cubic Sc2IrCu [Fm-3m], +2.4% biaxial strain in (110), no Poisson relaxation
functional: r2SCAN
average nearest-neighbor distance ⟨d_NN⟩: 2.811 Å
minimum first-shell distance around Sc: 2.810 Å
longest Sc bond length in the first coordination shell: 2.860 Å